Calculated properties

tetragonal strontium hafnate
functional: PBEsol
energy relative to the Cmcm phase: 1.19 meV atom⁻¹

TlI (P63/mmc)
functional: PET-OMAD-S (machine-learned potential)
remark: doubtful: it includes the strain energy of another functional's geometry
energy relative to the Cmcm phase: 65.29 meV atom⁻¹

cubic calcium titanate (Pm-3m), relaxed from Cmmm
functional: PBEsol
remark: doubtful: it includes the strain energy of another functional's geometry
energy relative to the Cmcm phase: 58.50 meV atom⁻¹

HfSi2 (P6/mmm)
functional: LDA
remark: doubtful: it includes the strain energy of another functional's geometry
energy relative to the Cmcm phase: 462.7 meV atom⁻¹

tin telluride (P6_3/mmc)
functional: LDA
remark: doubtful: it includes the strain energy of another functional's geometry
energy relative to the Cmcm phase: 149.7 meV atom⁻¹